SiO2/Si(001) stack under +1.5% biaxial strain (tensile), Si atom (bonded to 2 O at 1.63 to 1.66 Å and 2 Si at 2.37 to 2.43 Å; 3.8 Å from the defect's centre; 2.1 Å into the Si from the interface) at a Si vacancy (charge 0; 2.1 Å into the Si from the interface) in a stack / PBEsol ΔSCF on HSE06 geometries (remark: atoms' shifts narrowly missed their lab check; one small model of the interface; atoms move off their sites; the frozen core made Si's shifts 12% too large in test molecules) / ΔEB(Si 2p) referenced to the mean EB inside the Si without the defect 1.46 eV / Si 2p initial-state shift with respect to the average binding energy in the interior of the silicon without the defect 0.89 eV / final-state contribution to the Si 2p core-level shift relative to the mean line inside defect-free Si 0.57 eV
Pd monomer on Ni(100) / transition-state theory on r²SCAN+rVV10 with RPBE's prefactor (remark: this method missed its lab check on barriers) / k_hop per path along the easiest direction (T = 25 °C) 0.23 s⁻¹ / k_hop per path along the easiest direction (T = 100 °C) 98 s⁻¹ / k_hop per path along the easiest direction (T = 250 °C) 97000 s⁻¹ / k_hop per path along the easiest direction (T = 400 °C) 4.4e+06 s⁻¹
zinc-blende gallium(III) arsenide (F-43m, cubic), (V_As–Se_As) defect complex, spin magnetic moments of 1 and 0 μB in charge states -1 and -2, respectively, metastable in charge state -1 / HSE06 (remark: one charge is never the lowest (negative U); the same atoms are lower as another defect; it has rearranged away from the named sites) / trap level Et − Ev (2-/1-) 0.61 eV / trap depth Ec − Et (2-/1-) 0.73 eV
the aqueous cleavage of the Si-O bond of SiF3-OGa(OH)2(H2O) (a cluster model of a silicate of Ga) by HF, 3 further explicit waters, etchant at 1 mol/L, associative path / r²SCAN-D4/SMD//B3LYP-D4 (remark: this method missed its lab check; includes the metal's uptake of water; the metal may hold too few waters; forms with a further bridge, which can be much lower, were left out) / Gibbs free energy of association of the separated reactants into the reactant complex at 25 °C -20.1 kJ mol⁻¹ / Gibbs free energy of the first transition state (Si-F bond formation) relative to the separated reactants at 25 °C -5.4 kJ mol⁻¹ / G(first intermediate, adduct) − G(separated reactants) at 25 °C -29.4 kJ mol⁻¹ / G(TS2) − G(separated reactants) for H transfer at 25 °C -27.5 kJ mol⁻¹ / free energy of intermediate 2 (an adduct) with respect to the isolated reactants at 25 °C -27.1 kJ mol⁻¹ / Gibbs free energy of TS3 (Si-O bond formation) relative to the separated reactants at 25 °C -5.0 kJ mol⁻¹
bare (110)-oriented NiAl surface, ordered monolayer of the carboxylic acid C13H10O2 (R-COOH → RCOO* + ½ H2, R = biphenyl-4-yl), coverage 4.33 molecules nm⁻², 2 per surface cell / rev-vdW-DF2 (remark: this kind of calculation missed its lab check; such tilts were far too large) / mean tilt angle θ of the tails relative to the surface normal 12 deg
gaseous TeO2(OH)2, name: dihydroxodioxotellurium / binary-encounter-Bethe (BEB) theory on G0W0 levels//ωB97X-D3(BJ) (remark: not checked against measurements) / total electron impact ionisation cross-section at 100 eV 10.6 Å² / total electron impact ionisation cross-section at 200 eV 9.03 Å² / total electron impact ionisation cross-section at 500 eV 5.60 Å² / total electron impact ionisation cross-section at 1000 eV 3.47 Å²
Cl interstitial in amorphous Ga-Zn-O (Ga:Zn = 2:1), site-averaged / HISS (remark: a learned potential made the glass; not checked against measurements; a lower hop is often missed; one hop doesn't show how mobile it is) / lowest barrier to a single site-to-site hop of Cl, q = -1 1.39 eV
CdTe (F-43m) with Al on 1.56% of the Cd sites (2.3×10²⁰ cm⁻³), periodic array of neutral dopants, at the undoped r2SCAN+rVV10 lattice, no spin-orbit coupling / TASK on r²SCAN geometries (remark: not checked against measurements) / theoretical host bandgap before doping 1.981 eV
trinickel silicide (Pm-3m, cubic), migration of the vanadium interstitial / PBEsol on r²SCAN geometries (remark: not checked against measurements) / migration barrier within the (010) plane 0.82 eV / upper bound on the migration barrier for three-dimensional diffusion 1.04 eV / solution energy at the highest saddle point, relative to bulk V 4.87 eV
Ti atom inserted into amorphous Cu50Zr50, inserted into the largest voids, then relaxed, average over sites / r2SCAN (remark: not checked against measurements; a learned potential made the glass) / heat of solution relative to bulk Ti 0.55 eV / solution energy at the transition state of the lowest-barrier hop (bulk Ti reference) 1.25 eV
an extra Ni atom in amorphous Ta2O5, charge +2, mean over cells / DD-PBE0 on r²SCAN geometries (remark: not checked against measurements; a learned potential made the glass) / migration barrier over 10 Å from the lowest-energy site 1.53 eV
surface-hydroxylated α-Al2O3(0001) with bridge-bonded OH at an areal density of 15.3 nm⁻², band of the antisymmetric C-H stretch of CH3 bonded to Si (4 modes per cell) at the reacting site before the step O-H* + O-SiMe2(NMe2)* → (O)2SiMe2* + HNMe2 (earlier: SiMe2(NMe2)2 binds at O-H and loses NMe2 as HNMe2), supercell cross-section 1.4 nm² / PBEsol (remark: not checked against measurements; rough, from few k-points) / infrared intensity per cell, sum of the two in-plane polarizations 27 km/mol
amorphous Ga-Zn-O with Ga:Zn = 1:1, Ga atom (with a share of the trapped electrons; neighbours O at 1.94, 1.95 and 1.95 Å; nearest metal Zn at 2.35 Å; 2.52 Å from the defect) at interstitial H (charge -1; as a hydroxyl; nearest metals Ga at 2.5 Å, Zn at 2.6 Å, Zn at 2.7 Å, Ga at 2.7 Å and Ga at 3.6 Å) / LAK ΔSCF on r²SCAN geometries (remark: not checked against measurements; a learned potential made the glass; metals trap two of the electrons; includes a lasting rearrangement of the glass; without the cell's charged background, about 0.2 eV higher per unit of positive charge) / XPS chemical shift ΔEb of the Ga 2p level relative to its mean in the defect-free film -0.09 eV
rutile (titania), Y_Ti, charge 0, spin 1/2, about C1 symmetry, nucleus: O with 3 Ti at 1.95 to 1.99 Å, 2.73 Å from the atom with the most spin / r²SCAN on HSE06 geometries (remark: the sign means little, as η is near 1) / e²qQ/h for ¹⁷O 1.41 MHz
the aqueous cleavage of the Al-N bond of AlF2(H2O)-NHAl(OH)2(H2O) (a cluster model of AlN) by HCl, 3 further explicit waters, etchant at 1 mol/L, its parts already together, a path on which the metal first binds the new group / ωB97M-V/C-PCM//B3LYP-D4 (remark: this method missed its lab check; includes the metal's uptake of water; the metal may hold too few waters; forms with a further bridge, which can be much lower, were left out) / Gibbs free energy of association of the separated reactants into the reactant complex at 25 °C -56.0 kJ mol⁻¹ / Gibbs free energy of the first transition state (Al-Cl bond formation and H transfer) relative to the separated reactants at 25 °C -19.1 kJ mol⁻¹ / ΔG of the intermediate vs. separated reactants (bond intact, new ligand other than H2O on the metal, 25 °C) -40.6 kJ mol⁻¹ / free energy of the second transition state (Al–N bond breaking) relative to the isolated reactants at 25 °C 13.1 kJ mol⁻¹ / G(product complex) − G(separated reactants) at 25 °C -96.4 kJ mol⁻¹
HfF4(100) with one added HfF4 unit, reaction HfI3* + F* → HfFI3(g) at the added Hf atom (originally bonded to 6 F), 1.52 nm² cell / r²SCAN+rVV10 (remark: not checked against measurements) / etch product desorption energy 1.83 eV